Simulation summary

PBEsol on HSE06 geometries predicts that a pair made of a C atom occupying an O lattice site and a W atom occupying a Hf lattice site (CO–WHf) in monoclinic hafnium oxide in #14 (net charge +1, electron spin 1/2, host O site with 4 bonds to Hf averaging 2.20 Å, symmetry close to C1) (remark: this charge is never the stable one) has an integrated spin density summed over all C sites of 0.60 electrons, an integrated spin density summed over all Hf sites of 0.09 electrons, an integrated spin density summed over all O sites of 0.31 electrons and an integrated spin density summed over all W sites of 0.01 electrons.